- monoclinic hafnium oxide, oxygen vacancy complexed with a scandium-for-hafnium substitution, O site with 4 Hf ligands, mean bond length 2.20 Å, net spin moment 0 μB when the charge is -1 and 1 μB when it is -2: r²SCAN (remark: the pair isn't bound at some charges; one charge would lose its carrier to a band; from an extrapolated curve; such values missed their lab check) Franck–Condon relaxation energy in charge state -2 after a vertical transition from charge state -1 0.58 eV, Huang-Rhys parameter for charge state -2, from the relaxed geometry of charge state -1 15
- wurtzite gallium nitride, gallium vacancy complexed with an oxygen-for-nitrogen substitution, net spin moment: 1 μB for charge +1, 2 μB for charge 0: DD-r2SCAN (remark: the spin is unsure; may be a broken-symmetry spin state; such values missed their lab check) Franck–Condon relaxation energy in charge state +1 after a vertical transition from charge state 0 0.65 eV, Huang-Rhys parameter for charge state +1, from the relaxed geometry of charge state 0 16, energy of the effective phonon mode at charge +1, 1D configuration coordinate for the +1/0 transition 35 meV, Franck–Condon relaxation energy in charge state 0 after a vertical transition from charge state +1 0.55 eV, Huang-Rhys parameter for charge state 0, from the relaxed geometry of charge state +1 13, energy of the effective phonon mode at charge 0, 1D configuration coordinate for the +1/0 transition 34 meV
- anatase (titanium dioxide), cobalt-for-titanium substitution, net spin moment: 3 μB for charge +2, 2 μB for charge +1, metastable defect configuration for charge +1: HISS (remark: the same atoms are lower as another defect; the spin is unsure; such values missed their lab check) Franck–Condon relaxation energy in charge state +2 after a vertical transition from charge state +1 0.82 eV, Huang-Rhys parameter for charge state +2, from the relaxed geometry of charge state +1 14, energy of the effective phonon mode at charge +2, 1D configuration coordinate for the +2/+1 transition 49 meV, Franck–Condon relaxation energy in charge state +1 after a vertical transition from charge state +2 0.90 eV, Huang-Rhys parameter for charge state +1, from the relaxed geometry of charge state +2 15, energy of the effective phonon mode at charge +1, 1D configuration coordinate for the +2/+1 transition 51 meV
- monoclinic IGZO (InGaZnO4) (P2/m), gallium vacancy complexed with a hafnium-for-indium substitution, ordered-cation cell, In site, coordination number 6 (O), d_avg = 2.19 Å, M = 3 μB (q = +3), M = 2 μB (q = +2): DD-r2SCAN (remark: the same atoms are lower as another defect; the spin is unsure; an unsure charge correction; such values missed their lab check) Franck–Condon relaxation energy in charge state +3 after a vertical transition from charge state +2 1.08 eV, Huang-Rhys parameter for charge state +3, from the relaxed geometry of charge state +2 39, energy of the effective phonon mode at charge +3, 1D configuration coordinate for the +3/+2 transition 23 meV, Franck–Condon relaxation energy in charge state +2 after a vertical transition from charge state +3 1.38 eV, Huang-Rhys parameter for charge state +2, from the relaxed geometry of charge state +3 41, energy of the effective phonon mode at charge +2, 1D configuration coordinate for the +3/+2 transition 30 meV
- beta-silicon nitride, hydrogen interstitial complexed with a silicon-on-nitrogen antisite defect, N site with 3 Si ligands, mean bond length 1.74 Å, net spin moment 1 μB when the charge is +1 and 0 μB when it is 0: HSE (remark: one charge is never the lowest (negative U); such values missed their lab check) Franck–Condon relaxation energy in charge state +1 after a vertical transition from charge state 0 1.17 eV, Huang-Rhys parameter for charge state +1, from the relaxed geometry of charge state 0 23, energy of the effective phonon mode at charge +1, 1D configuration coordinate for the +1/0 transition 45 meV, Franck–Condon relaxation energy in charge state 0 after a vertical transition from charge state +1 1.40 eV, Huang-Rhys parameter for charge state 0, from the relaxed geometry of charge state +1 28, energy of the effective phonon mode at charge 0, 1D configuration coordinate for the +1/0 transition 45 meV
- α-Al2O3 (R-3c), Cu on Al's site, net spin 1 μB at charge -1 and 0 μB at charge -2: r²SCAN (remark: such values missed their lab check) Franck–Condon relaxation energy in charge state -1 after a vertical transition from charge state -2 1.56 eV, Huang-Rhys parameter for charge state -1, from the relaxed geometry of charge state -2 41, energy of the effective phonon mode at charge -1, 1D configuration coordinate for the -1/-2 transition 31 meV, Franck–Condon relaxation energy in charge state -2 after a vertical transition from charge state -1 1.50 eV, Huang-Rhys parameter for charge state -2, from the relaxed geometry of charge state -1 50, energy of the effective phonon mode at charge -2, 1D configuration coordinate for the -1/-2 transition 24 meV
- sinoite (disilicon dinitride oxide), oxygen-on-nitrogen antisite defect, net spin moment: 0 μB for charge -1, 1 μB for charge -2, metastable defect configuration for charge -2: HISS (remark: one charge is never the lowest (negative U); from an extrapolated curve; such values missed their lab check) Franck–Condon relaxation energy in charge state -2 after a vertical transition from charge state -1 1.35 eV, Huang-Rhys parameter for charge state -2, from the relaxed geometry of charge state -1 38
- monoclinic zirconia, iron-for-zirconium substitution, net spin moment: 5 μB for charge +1, 4 μB for charge 0: HISS (remark: the spin is unsure; a lower electronic state was found; such values missed their lab check) Franck–Condon relaxation energy in charge state +1 after a vertical transition from charge state 0 1.44 eV, Huang-Rhys parameter for charge state +1, from the relaxed geometry of charge state 0 38, energy of the effective phonon mode at charge +1, 1D configuration coordinate for the +1/0 transition 33 meV, Franck–Condon relaxation energy in charge state 0 after a vertical transition from charge state +1 1.46 eV, Huang-Rhys parameter for charge state 0, from the relaxed geometry of charge state +1 38, energy of the effective phonon mode at charge 0, 1D configuration coordinate for the +1/0 transition 34 meV
- beta-gallium oxide, gallium vacancy complexed with a zirconium-for-gallium substitution, at Ga sites with 4 O neighbors (average 1.84 Å) and 4 O neighbors (average 1.84 Å), spin moment 1 μB in the -1 charge state and 0 μB in the -2 charge state, with the -1 charge state in a metastable structure: r²SCAN (remark: it has rearranged away from the named sites; one charge is never the lowest (negative U); from an extrapolated curve; such values missed their lab check) Franck–Condon relaxation energy in charge state -1 after a vertical transition from charge state -2 0.59 eV, Huang-Rhys parameter for charge state -1, from the relaxed geometry of charge state -2 14
- wurtzite ZnO (P63mc), N on O's site next to a vacancy of Zn, net spin 2 μB at charge +1 and 1 μB at charge 0, in a metastable form at charge +1: r²SCAN (remark: one charge is never the lowest (negative U); such values missed their lab check) Franck–Condon relaxation energy in charge state +1 after a vertical transition from charge state 0 0.97 eV, Huang-Rhys parameter for charge state +1, from the relaxed geometry of charge state 0 32, energy of the effective phonon mode at charge +1, 1D configuration coordinate for the +1/0 transition 26 meV, energy of the effective phonon mode at charge 0, 1D configuration coordinate for the +1/0 transition 31 meV
- hexagonal lanthanum oxide, carbon-for-lanthanum substitution, net spin moment: 1 μB for charge -2, 2 μB for charge -3, metastable defect configuration for charge -3: DD-r2SCAN (remark: it has rearranged away from the named sites; one charge is never the lowest (negative U); the same atoms are lower as another defect; such values missed their lab check) Franck–Condon relaxation energy in charge state -2 after a vertical transition from charge state -3 1.15 eV
- HfSiO4 (I41/amd), Cu on Hf's site, net spin 4 μB at charge +1 and 3 μB at charge 0: r²SCAN (remark: the same atoms are lower as another defect; the spin is unsure; one charge would lose its carrier to a band; from an extrapolated curve; such values missed their lab check) Franck–Condon relaxation energy in charge state +1 after a vertical transition from charge state 0 0.35 eV, Huang-Rhys parameter for charge state +1, from the relaxed geometry of charge state 0 4.7
- 4H-silicon carbide, phosphorus-for-carbon substitution complexed with a magnesium-for-silicon substitution, on the quasi-cubic site of C and the quasi-cubic site of Si, net spin 1 μB at charge 0 and 0 μB at charge -1: HSE (remark: such values missed their lab check) Franck–Condon relaxation energy in charge state 0 after a vertical transition from charge state -1 0.35 eV, Huang-Rhys parameter for charge state 0, from the relaxed geometry of charge state -1 5.6, energy of the effective phonon mode at charge 0, 1D configuration coordinate for the 0/-1 transition 55 meV, Franck–Condon relaxation energy in charge state -1 after a vertical transition from charge state 0 0.41 eV, Huang-Rhys parameter for charge state -1, from the relaxed geometry of charge state 0 6.1, energy of the effective phonon mode at charge -1, 1D configuration coordinate for the 0/-1 transition 60 meV
- bixbyite indium oxide, fluorine interstitial complexed with an indium vacancy, In site with 6 O ligands, mean bond length 2.19 Å, net spin moment 2 μB when the charge is 0 and 1 μB when it is -1: r²SCAN (remark: the same atoms are lower as another defect; one charge is never the lowest (negative U); from an extrapolated curve; such values missed their lab check) Franck–Condon relaxation energy in charge state -1 after a vertical transition from charge state 0 1.16 eV, Huang-Rhys parameter for charge state -1, from the relaxed geometry of charge state 0 36
- alpha-quartz silica, germanium-for-silicon substitution complexed with a boron-for-silicon substitution, net spin moment: 1 μB for charge 0, 0 μB for charge -1: r²SCAN (remark: from an extrapolated curve; such values missed their lab check) Franck–Condon relaxation energy in charge state 0 after a vertical transition from charge state -1 0.63 eV, Huang-Rhys parameter for charge state 0, from the relaxed geometry of charge state -1 15
- diamond (carbon), substitutional magnesium dopant complexed with a substitutional germanium dopant, net spin moment: 1 μB for charge -1, 0 μB for charge -2: HSE (remark: it has rearranged away from the named sites; the pair isn't bound at some charges; such values missed their lab check) Franck–Condon relaxation energy in charge state -1 after a vertical transition from charge state -2 0.37 eV, Huang-Rhys parameter for charge state -1, from the relaxed geometry of charge state -2 6.0, energy of the effective phonon mode at charge -1, 1D configuration coordinate for the -1/-2 transition 61 meV, Franck–Condon relaxation energy in charge state -2 after a vertical transition from charge state -1 0.43 eV, Huang-Rhys parameter for charge state -2, from the relaxed geometry of charge state -1 6.5, energy of the effective phonon mode at charge -2, 1D configuration coordinate for the -1/-2 transition 66 meV
- c-silicon, nitrogen interstitial complexed with a substitutional germanium dopant, net spin moment: 1 μB for charge 0, 0 μB for charge -1, metastable defect configuration for charge -1: r²SCAN (remark: one charge would lose its carrier to a band; such values missed their lab check) Franck–Condon relaxation energy in charge state 0 after a vertical transition from charge state -1 0.17 eV, Huang-Rhys parameter for charge state 0, from the relaxed geometry of charge state -1 9.0, energy of the effective phonon mode at charge 0, 1D configuration coordinate for the 0/-1 transition 19 meV, Franck–Condon relaxation energy in charge state -1 after a vertical transition from charge state 0 0.11 eV, Huang-Rhys parameter for charge state -1, from the relaxed geometry of charge state 0 7.0, energy of the effective phonon mode at charge -1, 1D configuration coordinate for the 0/-1 transition 16 meV
- cubic yttrium oxide (Ia-3), antimony-for-yttrium substitution, Y site with 6 O ligands, mean bond length 2.28 Å, net spin moment 0 μB when the charge is +2 and 1 μB when it is +1: DD-r2SCAN (remark: one charge is never the lowest (negative U); such values missed their lab check) Franck–Condon relaxation energy in charge state +2 after a vertical transition from charge state +1 2.02 eV, Huang-Rhys parameter for charge state +2, from the relaxed geometry of charge state +1 34, energy of the effective phonon mode at charge +2, 1D configuration coordinate for the +2/+1 transition 58 meV, Franck–Condon relaxation energy in charge state +1 after a vertical transition from charge state +2 1.33 eV, Huang-Rhys parameter for charge state +1, from the relaxed geometry of charge state +2 28, energy of the effective phonon mode at charge +1, 1D configuration coordinate for the +2/+1 transition 43 meV
- zinc-blende gallium phosphide, phosphorus-on-gallium antisite defect, net spin moment: 0 μB for charge 0, 1 μB for charge -1: HSE (remark: such values missed their lab check) Franck–Condon relaxation energy in charge state 0 after a vertical transition from charge state -1 0.31 eV, Huang-Rhys parameter for charge state 0, from the relaxed geometry of charge state -1 12, energy of the effective phonon mode at charge 0, 1D configuration coordinate for the 0/-1 transition 25 meV, Franck–Condon relaxation energy in charge state -1 after a vertical transition from charge state 0 0.27 eV, Huang-Rhys parameter for charge state -1, from the relaxed geometry of charge state 0 11, energy of the effective phonon mode at charge -1, 1D configuration coordinate for the 0/-1 transition 23 meV
- rock-salt magnesium oxide, zirconium-for-magnesium substitution, net spin moment: 1 μB for charge +1, 2 μB for charge 0: DD-r2SCAN (remark: such values missed their lab check) Franck–Condon relaxation energy in charge state +1 after a vertical transition from charge state 0 1.31 eV, Huang-Rhys parameter for charge state +1, from the relaxed geometry of charge state 0 16, energy of the effective phonon mode at charge +1, 1D configuration coordinate for the +1/0 transition 78 meV, Franck–Condon relaxation energy in charge state 0 after a vertical transition from charge state +1 1.31 eV, Huang-Rhys parameter for charge state 0, from the relaxed geometry of charge state +1 16, energy of the effective phonon mode at charge 0, 1D configuration coordinate for the +1/0 transition 77 meV
- zinc-blende gallium arsenide (F-43m), interstitial arsenic, net spin moment: 0 μB for charge +1, 1 μB for charge 0, metastable defect configuration for charge 0: r²SCAN (remark: such values missed their lab check) Franck–Condon relaxation energy in charge state +1 after a vertical transition from charge state 0 0.70 eV
- BN (F-43m), B on N's site, net spin 2 μB at charge 0 and 1 μB at charge -1: DD-r2SCAN (remark: the spin is unsure; such values missed their lab check) Franck–Condon relaxation energy in charge state 0 after a vertical transition from charge state -1 0.78 eV, Huang-Rhys parameter for charge state 0, from the relaxed geometry of charge state -1 6.9, energy of the effective phonon mode at charge 0, 1D configuration coordinate for the 0/-1 transition 105 meV, Franck–Condon relaxation energy in charge state -1 after a vertical transition from charge state 0 0.85 eV, Huang-Rhys parameter for charge state -1, from the relaxed geometry of charge state 0 6.8, energy of the effective phonon mode at charge -1, 1D configuration coordinate for the 0/-1 transition 119 meV
- rutile germanium dioxide, oxygen vacancy, net spin moment: 1 μB for charge +1, 0 μB for charge 0: HSE (remark: one charge is never the lowest (negative U); such values missed their lab check) Franck–Condon relaxation energy in charge state +1 after a vertical transition from charge state 0 1.42 eV, Huang-Rhys parameter for charge state +1, from the relaxed geometry of charge state 0 36, energy of the effective phonon mode at charge +1, 1D configuration coordinate for the +1/0 transition 34 meV, Franck–Condon relaxation energy in charge state 0 after a vertical transition from charge state +1 1.18 eV, Huang-Rhys parameter for charge state 0, from the relaxed geometry of charge state +1 27, energy of the effective phonon mode at charge 0, 1D configuration coordinate for the +1/0 transition 36 meV
- cubic cadmium telluride, antimony-for-cadmium substitution, net spin moment: 0 μB for charge +1, 1 μB for charge 0: HISS (remark: from an extrapolated curve; such values missed their lab check) Franck–Condon relaxation energy in charge state 0 after a vertical transition from charge state +1 0.79 eV